DFT results

Q: What does r²SCAN+rVV10 give for Mg1 Ni2 Sc3(110) surface (space group P4/mmm) (6.7 Å film) (remark: doubtful)?
A: The near-Fermi-level density of states (DOS, window half-width ≈ 0.2 eV) is 0.719 states/eV per atom.